compound & system & functional & remark & binding energy (positive if bound) relative to interstitial H 4.3 Å into the amorphous Si3N4 (Fermi level at the VBM of Si) [eV] & binding energy (positive if bound) relative to interstitial H 4.3 Å into the amorphous Si3N4 (Fermi level at mid-gap of Si) [eV] & binding energy (positive if bound) relative to interstitial H 4.3 Å into the amorphous Si3N4 (Fermi level at the CBM of Si) [eV] \\
\hline
dangling bond on nitrogen bridging two silicon atoms, with hydrogen introduced, near the interface of a Si3N4 film on (001)-oriented Si & d_int = 1.4 Å (in a-Si3N4, from interface #2) & DFT-r2SCAN & one site in one model; a lower structure may be missing; not checked against measurements & 1.72 & 1.72 & 1.60 \\